Crystal  Symmetry  Theory  Volume [Å³ per atom]
La3Cu2O7  I4/mmm, tetragonal  PBEsol  12